Simulation summary

1. the reaction Ni(CH2CHCH2)(Cp)* → Ni(CH2CHCH2)* + (Cp)* on Si-terminated NiSi2(111) precovered with 5.2 I per nm², 1.15 nm² cell: r2SCAN+rVV10//rev-vdW-DF2 (remark: the same calculation in rev-vdW-DF2 missed its lab check on clean surfaces' barriers; DFT didn't follow the whole path; it binds differently on the clean surface; the clean surface's value is doubtful) energy of the transition state less that on the clean surface, both relative to the gas 1.14 eV
2. the reaction AlH3(N(CH3)3)* → AlH3* + N(CH3)3* on Mo(110) precovered with 2.3 acac per nm², 1.75 nm² cell, acac: acetylacetonate: optB88-vdW//rev-vdW-DF2 (remark: the same calculation in rev-vdW-DF2 missed its lab check on clean surfaces' barriers; the layer has a lower arrangement that the search missed; the clean surface was searched harder than the layer; only an estimate, as no saddle converged; the clean surface's cell may differ in width) energy of the transition state less that on the clean surface, both relative to the gas 0.75 eV
3. elementary step HCOOH* → COOH* + H* on Ru(0001) precovered with 1.9 cyclopentadienyl groups per nm², in-plane cell area 1.59 nm²: RPBE//rev-vdW-DF2 (remark: the clean surface's cell may differ in width) energy of the transition state less that on the clean surface, both relative to the gas 0.25 eV
4. C54-TiSi₂(111) surface step SiHCl₃(a) → SiCl₃(a) + H(a) (Si-terminated, 3.7 N(CH₃)₂/nm² preadsorbed), in-plane cell area 1.36 nm²: optB88-vdW//rev-vdW-DF2 (remark: the same calculation in rev-vdW-DF2 missed its lab check on clean surfaces' barriers; the barrier may be too high, as the path starts above the reactants' lowest state; the layer rearranges into a higher form than its reference, and a lower one may exist; DFT didn't follow the whole path; the clean surface's value is doubtful) energy of the transition state less that on the clean surface, both relative to the gas 0.93 eV
5. the reaction IrF6* + B* → IrF5* + BF* on Ir(211) precovered with 3.7 B per nm², 1.09 nm² cell: r2SCAN+rVV10//rev-vdW-DF2 (remark: the same calculation in rev-vdW-DF2 missed its lab check on clean surfaces' barriers; the barrier may be too high, as the path starts above the reactants' lowest state; the clean surface's value is doubtful; it binds differently on the clean surface) energy of the transition state less that on the clean surface, both relative to the gas -0.22 eV
6. reaction Ni(tmeda)Cl2* → Ni(tmeda)Cl* + Cl* on Ni/Si-terminated NiSi(111) precovered with 5.2 CH3 per nm², 1.54 nm² cell, tmeda: tetramethylethylenediamine: r2SCAN+rVV10//rev-vdW-DF2 (remark: the same calculation in rev-vdW-DF2 missed its lab check on clean surfaces' barriers; DFT didn't follow the whole path; may be bound too weakly, as this method favours another spin; it binds differently on the clean surface) energy of the transition state less that on the clean surface, both relative to the gas 2.65 eV
7. reaction Co(acac)2* → Co(CH3C(O)CHC(CH2)O)(acac)* + H* on Si-terminated CoSi2(111) precovered with 4.0 CH3 per nm², 1.49 nm² cell, acac: acetylacetonate: r2SCAN+rVV10//rev-vdW-DF2 (remark: the same calculation in rev-vdW-DF2 missed its lab check on clean surfaces' barriers; the surface itself rearranges; may be bound too weakly, as this method favours another spin; it binds differently on the clean surface) energy of the transition state less that on the clean surface, both relative to the gas 0.20 eV
8. decomposition of SiH₃N(CH₃)₂* to SiH₂N(CH₃)₂* + H* on Ru/Si-terminated RuSi(110) in the CsCl structure type, preloaded with 12.3 F/nm², in-plane cell area 0.97 nm²: RPBE//rev-vdW-DF2 (remark: the layer has a lower arrangement that the search missed; the surface itself rearranges; counts from the reactant's rearranged layer; may include a further rebuilding of the surface) energy of the transition state less that on the clean surface, both relative to the gas 1.16 eV